When one Cd atom on free-standing monolayer 1H-WS2 with one W vacancy (where it lands) is calculated with r2SCAN+rVV10, the Bader charge of Cd is 0.92 e, the Hirshfeld spin population of Cd, N↑ − N↓ is 0.06 Bohr magnetons, the total magnetisation is 2 Bohr magnetons, the shortest Cd–S interatomic distance is 2.61 Å and the shortest Cd–W interatomic distance is 3.26 Å.